Compound & Space group & Functional & Result \\
\hline
GaNiAs & F-43m, #216 & r²SCAN & nearest-neighbour Ni–As distance 2.46 angstrom; nearest-neighbour Ni–Ga distance 2.46 angstrom \\
C7H10N2O6 & P2_1, #4 & r2SCAN+rVV10 & nearest-neighbour H–O distance 0.97 angstrom; nearest-neighbour H–N distance 1.02 angstrom; nearest-neighbour C–H distance 1.07 angstrom; nearest-neighbour C–O distance 1.22 angstrom \\
Ni6BAs2 & P-62m, #189 & r²SCAN & nearest-neighbour Ni–B distance 2.13 angstrom; nearest-neighbour Ni–As distance 2.32 angstrom \\
Au2MgCa2 & P4/mbm, #127 & r²SCAN & NN Au–Au separation 2.93 angstrom; nearest-neighbour Ca–Au distance 2.99 angstrom; nearest-neighbour Mg–Au distance 2.99 angstrom \\
Ca5Y7Al16Cr2Si2O48 & P1 & r2SCAN+U & nearest-neighbour Si–O distance 1.62 angstrom; nearest-neighbour Al–O distance 1.73 angstrom; nearest-neighbour Cr–O distance 1.81 angstrom; nearest-neighbour Y–O distance 2.25 angstrom; nearest-neighbour Ca–O distance 2.30 angstrom \\
NpInCl5 & C2/c, #15 & r2SCAN+rVV10 & nearest-neighbour Np–Cl distance 2.54 angstrom; nearest-neighbour In–Cl distance 3.15 angstrom \\
Ni2NbIn & Fm-3m & r²SCAN & nearest-neighbour Ni–In distance 2.66 angstrom; nearest-neighbour Ni–Nb distance 2.66 angstrom \\
C9H16N3O5P & P-1 & r2SCAN+rVV10 & nearest-neighbour H–O distance 1.01 angstrom; nearest-neighbour H–N distance 1.03 angstrom; nearest-neighbour C–H distance 1.08 angstrom; nearest-neighbour C–O distance 1.23 angstrom; nearest-neighbour C–N distance 1.34 angstrom; NN C–C separation 1.39 angstrom \\
Np2Rb5F12 & P-1, #2 & r2SCAN+U & nearest-neighbour Np–F distance 2.24 angstrom; nearest-neighbour Rb–F distance 2.66 angstrom \\
lithium ruthenate & C2/c, #15 & r²SCAN & nearest-neighbour Ru–O distance 1.96 angstrom; nearest-neighbour Li–O distance 1.99 angstrom \\
AlGaV & Cmmm, #65 & r²SCAN & nearest-neighbour Ga–Al distance 2.56 angstrom; NN V–V separation 2.58 angstrom \\
GaTi2N & R3m, #160 & r²SCAN & nearest-neighbour Ti–N distance 2.07 angstrom; nearest-neighbour Ti–Ga distance 2.77 angstrom \\
Ir4Zr2P3 & P-62m, #189 & r²SCAN & nearest-neighbour Ir–P distance 2.20 angstrom; nearest-neighbour Zr–P distance 2.53 angstrom \\
CaPtZn & P-62m & r²SCAN & nearest-neighbour Pt–Zn distance 2.66 angstrom; nearest-neighbour Ca–Pt distance 2.92 angstrom \\
InZnAg3 & P-1, #2 & r²SCAN & nearest-neighbour Ag–Zn distance 2.65 angstrom; nearest-neighbour Ag–In distance 2.91 angstrom \\
YLiI4 & P2/m, #10 & r2SCAN+rVV10 & nearest-neighbour Li–I distance 2.98 angstrom; nearest-neighbour Y–I distance 2.98 angstrom \\
NpNa3Ge2Se6 & C2/m, #12 & r2SCAN+rVV10 & nearest-neighbour Ge–Se distance 2.77 angstrom; nearest-neighbour Np–Se distance 2.80 angstrom; nearest-neighbour Na–Se distance 2.96 angstrom \\
benitoite-type TlGe3TaO9 & - & r²SCAN & nearest-neighbour Ge–O distance 1.73 angstrom; nearest-neighbour Ta–O distance 1.97 angstrom; nearest-neighbour Tl–O distance 2.98 angstrom \\
RuNiKBr6 & P312, #149 & r2SCAN+U+rVV10 & nearest-neighbour Ru–Br distance 2.51 angstrom; nearest-neighbour Ni–Br distance 2.55 angstrom; nearest-neighbour K–Br distance 3.22 angstrom \\
SrAgScTe3 & P21/m & r2SCAN+rVV10 & nearest-neighbour Ag–Te distance 2.79 angstrom; nearest-neighbour Sc–Te distance 2.92 angstrom; nearest-neighbour Sr–Te distance 3.31 angstrom \\
strontium tin oxide & Cmcm, #63 & r²SCAN & nearest-neighbour Sn–O distance 2.05 angstrom; nearest-neighbour Sr–O distance 2.49 angstrom \\
WTi & P2_1/m, #11 & r²SCAN & NN W–W separation 2.70 angstrom; NN Ti–Ti separation 2.75 angstrom \\
Ir6WTi & P-6m2, #187 & r²SCAN & NN Ir–Ir separation 2.71 angstrom; nearest-neighbour W–Ir distance 2.71 angstrom; nearest-neighbour Ti–Ir distance 2.72 angstrom \\
Rh3Y2Ca2 & R-3m, #166 & r²SCAN & nearest-neighbour Y–Rh distance 2.86 angstrom; nearest-neighbour Ca–Rh distance 3.03 angstrom \\